Simulation summary

Formula & Symmetry & Case & Method & Remark & Computed band gap [eV] & measured \\
\hline
tetragonal VPt & #123 & - & DFT (LDA) & - & 0.00 & - \\
monoclinic CsY5S8 & #12 & under biaxial strain of -3.6% in the (001) plane & DFT (LDA) & - & 1.77 & - \\
Co2NiAl4 & R-3m & - & DFT (LDA) & - & 0.00 & - \\
hexagonal YNi2Ga & #194 & under biaxial strain of -4.5% in the (0001) plane & DFT-PBEsol & - & 0.00 & - \\
rhombohedral SrBi2TiO6 & #146 & - & DD-r²SCANH & - & 4.29 & - \\
MnNi6Ga & P4/mmm & -1.6% uniaxial strain along [001] & PBEsol+DMFT & - & 0.00 & - \\
trigonal CrV2MoN4 & #164 & ordered, space group P-3m1, 9% unlike pairs & AM05 & - & 0.00 & - \\
cubic CdSe & #225 & -0.75% uniaxial strain parallel to [001] & DFT-HSE06 & doubtful & 0.34 & unstrained CdSe (P63mc): band gap 1.7 eV (300 K) \\